[GGA-PBEsol] Ba2PbZr3O9 (space group P4/mmm), at 2.5 gigapascals (remark: doubtful): mean electron effective mass = 0.57 m_e
[r²SCAN] zinc silicon nitride (ZnSiN2) (space group R-3m), strained +1.8% in shear between [0001] and [11-20]: mean electron effective mass = 0.40 m_e
[r²SCAN+rVV10] PbZnSSe (space group P3m1): mean electron effective mass = 0.32 m_e
[DFT-LDA] CaMgS2 (space group Fd-3m): mean electron effective mass = 0.42 m_e
[r²SCAN] ordered Sn0.75Si0.25O2 (space group P2/m), at 10 gigapascals: mean electron effective mass = 0.27 m_e
[GGA-PBE] GaAlO3 (space group Cm), biaxial ε∥ = -0.5%, (001) plane: mean electron effective mass = 0.31 m_e
[r²SCAN] cubic perovskite cesium calcium tribromide (space group Pm-3m): mean electron effective mass = 0.35 m_e
[GGA-PBEsol] InGa4YN6 (space group P3m1), -1.5% biaxial strain in the (0001) plane, other dimensions held: mean electron effective mass = 0.16 m_e
[GGA-PBE] Mg2AsI (space group R3m): mean electron effective mass = 0.16 m_e
[GGA-PBEsol] BaPbZr2O6 (space group I4mm), biaxial ε∥ = -1.6%, (001) plane: mean electron effective mass = 0.42 m_e
[r²SCAN] CsCl-type CsAu (space group Pm-3m), at 2 GPa: mean electron effective mass = 0.23 m_e
[GFN1-xTB (tight binding)] AlB5N6 (space group R32), biaxial ε∥ = -2%, (0001) plane: mean electron effective mass = 1.19 m_e
[GGA-PBEsol] Ga5AlAs6 (space group P3m1): mean electron effective mass = 0.04 m_e
[RPBE] InPS4 (space group I-4), uniaxial strain ε = +3% along [100] (remark: doubtful): mean electron effective mass = 0.48 m_e
[PBE+D3(BJ)] magnesium hafnate (MgHfO3) (space group P4mm), same cell size and shape as MgTiO3: mean electron effective mass = 0.39 m_e
[GGA-PBE] hexagonal InGaO3 (space group P6_3/mmc): mean electron effective mass = 0.20 m_e
[GGA-PBE] RbTlBi2O4 (space group C2), +2% uniaxial strain along [100], other dimensions held (remark: doubtful: the k-points may have missed a band edge, or a crossing of bands): mean electron effective mass = 0.67 m_e
[GGA-PBEsol] KSn4P3O12 (space group R3c), biaxial ε∥ = +2.4%, (0001) plane (remark: doubtful: the cells may differ in a second way, such as a distortion that only some of them made, so their differences needn't come from the stated change): mean electron effective mass = 1.30 m_e
[PBE+D3(BJ)] CuHFCl (space group R3m), biaxial ε∥ = -1%, (0001) plane: mean electron effective mass = 0.37 m_e
[r²SCAN] In3GaAl2N6 (space group Cm): mean electron effective mass = 0.15 m_e
[GGA-PBE] RbLaS2 (space group R-3m), -1.6% uniaxial strain along [0001]: mean electron effective mass = 0.65 m_e
[DFT-LDA] Ga2AlN3 (space group P3m1), +3% strain along [11-20], no Poisson relaxation: mean electron effective mass = 0.21 m_e
[r²SCAN] TaNb2VO10 (space group Pm), at 3 GPa (remark: doubtful): mean electron effective mass = 1.44 m_e
[GGA-PBEsol] In2GaP3 (space group Imm2): mean electron effective mass = 0.07 m_e
[GGA-PBE] corundum-type dirhodium trioxide, biaxial ε∥ = +3%, (0001) plane (remark: doubtful: the gap is so narrow that the bands may be inverted): mean electron effective mass = 1.95 m_e
[GGA-PBEsol] alpha-quartz silicon(IV) oxide (space group P3_221), biaxial ε∥ = -1%, (0001) plane: mean electron effective mass = 0.49 m_e; vs experiment: SiO2 (amorphous): electron mass = 0.5 m_e (film, tunnelling effective mass, thermally grown thin oxide, Fowler-Nordheim tunnelling)
[GGA-PBE] NaLiTa2O6 (space group Pmm2): mean electron effective mass = 0.47 m_e
[GGA-PBE] barium calcium tungsten oxide (Ba2CaWO6) (space group I4/m) (remark: doubtful): mean electron effective mass = 0.86 m_e
[r²SCAN] ScGaAl2N4 (space group Pm), under biaxial strain of +4.5% in the (010) plane, other dimensions fixed: mean electron effective mass = 0.30 m_e
[DFT-LDA] PbCaTi2O6 (space group I-42m) (remark: doubtful): mean electron effective mass = 0.82 m_e
[GFN1-xTB (tight binding)] anatase (titanium(IV) oxide) (remark: doubtful): mean electron effective mass = 1.04 m_e; vs experiment: electron mass = 1 m_e (anatase, smallest effective mass, slightly oxygen-deficient)
[PBE+rVV10L] niobium(V) bromide (NbBr5) (space group I4/m): mean electron effective mass = 0.96 m_e